{"compound": "H elimination from cyclo[CH₂CHCHCHCHCH]* to give C₆H₆* and H* on the (101̄1) facet of Ru", "method": "harmonic transition-state theory on RPBE//rev-vdW-DF2", "remark": "the saddle is mainly another motion than the bond's breaking", "log₁₀ of the forward rate constant kf (s⁻¹) at 200 °C": 8.5, "log₁₀ of the forward rate constant kf (s⁻¹) at 300 °C": 9.2, "log₁₀ of the forward rate constant kf (s⁻¹) at 400 °C": 9.6, "log10 of the site-normalized backward rate constant in s⁻¹ at unit coverages, 300 °C": 3.1}
{"compound": "*SiICH₃ → *SiCH₃ + *I on Mo₃Si(110) (Si-terminated)", "method": "harmonic transition-state theory on optB88-vdW//rev-vdW-DF2", "remark": "the same calculation in rev-vdW-DF2 missed its lab check on barriers", "log₁₀ of the forward rate constant kf (s⁻¹) at 200 °C": 12.0, "log₁₀ of the forward rate constant kf (s⁻¹) at 300 °C": 12.2, "log₁₀ of the forward rate constant kf (s⁻¹) at 400 °C": 12.3, "log10 of the site-normalized backward rate constant in s⁻¹ at unit coverages, 300 °C": 10.6}
{"compound": "the reaction SiH3Cl* → SiH3* + Cl* on Si/Ti-terminated C54-TiSi2(131) (axes a < b < c)", "method": "harmonic transition-state theory on RPBE//rev-vdW-DF2", "remark": "it probably has a faster way to split", "log₁₀ of the forward rate constant kf (s⁻¹) at 200 °C": 10.6, "log₁₀ of the forward rate constant kf (s⁻¹) at 300 °C": 11.0, "log₁₀ of the forward rate constant kf (s⁻¹) at 400 °C": 11.3, "log10 of the site-normalized backward rate constant in s⁻¹ at unit coverages, 300 °C": 0.4, "log10 of the reactive sticking probability at 300 °C": -0.1}
{"compound": "dissociation of SiHCl* into SiH* and Cl* on the Si-terminated TiSi(210) surface (lattice parameters b < c < a)", "method": "harmonic transition-state theory on optB88-vdW//rev-vdW-DF2", "remark": "the same calculation in rev-vdW-DF2 missed its lab check on barriers", "log₁₀ of the forward rate constant kf (s⁻¹) at 200 °C": 12.0, "log₁₀ of the forward rate constant kf (s⁻¹) at 300 °C": 12.1, "log₁₀ of the forward rate constant kf (s⁻¹) at 400 °C": 12.2, "log10 of the site-normalized backward rate constant in s⁻¹ at unit coverages, 300 °C": 11.4}